Calculated properties

GGA-PBEsol predicts that Ga3Al2AsP3Sb (C2) has a formation energy of -0.33 eV/atom.

DFT-LDA gives Ga2Fe3Si4 (Cmcm) (remark: doubtful: it includes the strain energy of another functional's geometry) a formation energy of -0.47 eV/atom.